r2SCAN+rVV10 run on cubic SbSc₃Te₃ in I4₁32, #214 finished: wavenumber shift per unit pressure of the highest-lying mode = 3.0 cm-1/GPa, −∂ln ν/∂ln V for the topmost phonon mode = 0.62, lowest Grüneisen parameter among modes from 50 cm-1 upward = 0.1, bulk modulus = 50 GPa